We ran LDA on neutral O in an interstitial position in TiMo₃S₈ (space group Pmm2, no. 25) (24-atom cell, from the pure elements) (remark: doubtful: it includes the strain energy of another functional's geometry) and found that its ΔEf is -0.95 eV.
When neutral antisite Sc on the Ga sublattice in Sc₄AgZnGa₂ (space group R-3m, no. 166) (32-atom cell, from the pure elements) is calculated with r²SCAN-L (remark: doubtful: it includes the strain energy of another functional's geometry), the ΔEf is 2.40 eV.
When a neutral S vacancy (site 3 of 3) in a sheet of WMoS3Se (36-atom cell, from the pure elements) is calculated with HSE06, the ΔEf is 3.22 eV.
We ran PET-OMat-S (machine-learned potential) on a neutral Zn vacancy in Mg5ZnGa4 (space group P4/mmm) (40-atom cell, from the pure elements) (remark: doubtful: it relaxed to a cell whose proportions differ from the given one's by over 8%) and found that its ΔEf is 0.36 eV.
We ran LDA on neutral antisite Zn on the Co sublattice (next to 6 Co, 5 Si and 2 Zn) in Co₄ZnSi₃ (space group R3, no. 146) (32-atom cell, from the pure elements) (remark: doubtful: it includes the strain energy of another functional's geometry) and found that its ΔEf is 0.90 eV.
We ran r2SCAN on a neutral Pt monovacancy in PtAu₄Ag (space group Cmmm, no. 65) (36-atom cell, from the pure elements) and found that its ΔEf is 0.51 eV.
We ran PBEsol on a neutral O self-interstitial in SrCaHf₂O₆ (space group Imm2, no. 44) (30-atom cell, from the pure elements) and found that its ΔEf is 0.72 eV.
When a neutral Mg vacancy in SrMg2ScAu4 (space group R-3m) (32-atom cell, from the pure elements) is calculated with mBEEF (remark: doubtful: it includes the strain energy of another functional's geometry), the ΔEf is 1.76 eV.
We ran r²SCAN+D3(BJ)-ATM on a neutral Nb monovacancy (site 4 of 4) in Nb₄MoS₁₀ (space group R3m, no. 160) (45-atom cell, from the pure elements) and found that its ΔEf is 5.66 eV.
We ran rVV10 on a neutral Sn monovacancy in SnZrO₃ (space group R-3, no. 148) (40-atom cell, from the pure elements) and found that its ΔEf is 4.12 eV.
When a neutral Sb monovacancy (4-fold site) in Sr₂LaRh₄Sb₃ (space group P-4m2, no. 115) (30-atom cell, from the pure elements) is calculated with optB88-vdW (remark: doubtful: it includes the strain energy of another functional's geometry), the ΔEf is 2.95 eV.
When a neutral P vacancy (next to 1 Ga and 3 In) in In3GaP3Sb (space group Amm2) (32-atom cell, from the pure elements) is calculated with PBEsol, the ΔEf is 2.33 eV.
We ran SCAN+rVV10 on neutral antisite Ru on the Ir sublattice in Mo₅RuIrAl (space group Pmm2, no. 25) (32-atom cell, from the pure elements) (remark: doubtful: it includes the strain energy of another functional's geometry) and found that its ΔEf is 0.89 eV.
We ran HSE06 on a neutral In-on-Al antisite in InGa2AlS6 (space group C2/c) (40-atom cell, from the pure elements) (remark: doubtful: it includes the strain energy of another functional's geometry) and found that its ΔEf is 1.28 eV.
We ran r²SCAN+rVV10 on neutral antisite Pb on the Ta sublattice in K₃Ta₂PbO₉ (space group P-3m1, no. 164) (30-atom cell, from the pure elements) and found that its ΔEf is 10.55 eV.
We ran vdW-DF-cx on neutral antisite Mg on the Ru sublattice in Mg₂RuH₆ (space group Fm-3m, no. 225) (72-atom cell, from the pure elements) (remark: doubtful: it includes the strain energy of another functional's geometry) and found that its ΔEf is 3.64 eV.
We ran LDA on a neutral Mo monovacancy in Ti₅MoCu₂ (space group I4/mmm, no. 139) (32-atom cell, from the pure elements) (remark: doubtful: it includes the strain energy of another functional's geometry) and found that its ΔEf is 3.05 eV.
When a neutral Pb self-interstitial in K₂PbCr₂O₈ (space group R-3m, no. 166) (26-atom cell, from the pure elements) is calculated with PBEsol, the ΔEf is 4.69 eV.
We ran AM05 on a neutral Ge monovacancy (site 3 of 3) in IrGe₂ (space group C2/m, no. 12) (36-atom cell, Ge-rich) (remark: doubtful: it includes the strain energy of another functional's geometry) and found that its ΔEf is 2.26 eV.
We ran PET-OMAD-S (machine-learned potential) on a neutral Pd monovacancy in Ti₄Pd₄Zn (space group I4/mmm, no. 139) (27-atom cell, from the pure elements) and found that its ΔEf is 2.39 eV.
We ran LDA on a neutral O vacancy in YTaN2O (space group Pmc21) (40-atom cell, from the pure elements) (remark: doubtful: it includes the strain energy of another functional's geometry) and found that its ΔEf is 6.13 eV.
When a neutral In vacancy (site 1 of 2) in CaIn2SnO6 (space group R3) (30-atom cell, from the pure elements) is calculated with PBEsol (remark: doubtful: the cell, or its vacuum, may be too small for this result), the ΔEf is 8.49 eV.
We ran LDA on neutral antisite Ga on the Sn sublattice in Ti₆GaSn₂ (space group P31m, no. 157) (27-atom cell, from the pure elements) (remark: doubtful: it includes the strain energy of another functional's geometry) and found that its ΔEf is 0.29 eV.
We ran PET-OMAD-S (machine-learned potential) on a neutral N monovacancy (next to 3 Al and 1 Ga) in Ga₂AlN₂P (space group P3m1, no. 156) (24-atom cell, from the pure elements) and found that its ΔEf is 4.09 eV.